Simulation summary

formula, symmetry, method, remark, result
VZr5Ba24O36, "P-1, No. 2", r2SCAN meta-GGA, -, calculated density 6.05 g/cm³; E_hull (compound itself excluded from the hull) 58 meV atom⁻¹; E_coh 5.85 eV atom⁻¹
RhNbGe, "Pnma, No. 62", r2SCAN+rVV10, -, modulus of rigidity 102 GPa; Young's modulus 267 GPa
(11-20)-oriented SnHf2 surface, "P6_3/mmc, No. 194", r2SCAN meta-GGA, "on (11−20), with the saddle 0.53 eV below the gas", "Ea(H2O(g) dissociative adsorption, r2SCAN) 0.00 eV"
GaIrLa2, "Amm2, No. 38", r2SCAN meta-GGA, -, modulus of rigidity 15 GPa; Young's modulus 43 GPa
(201)-oriented SnLaO surface, "P4/nmm, No. 129", r2SCAN+rVV10, -, work function Φ 3.12 eV
Pt2CuS4, "P2/m, No. 10", r2SCAN meta-GGA, -, net magnetization 0.00 Bohr magnetons per atom
(103)-oriented Cu2AgGeTe4 surface, "I-42m, No. 121", r2SCAN+rVV10, -, E_surf 0.53 J m⁻²
Ca2PI, "R-3m, No. 166", HSE06 hybrid DFT, -, computed VBM–CBM gap 2.42 eV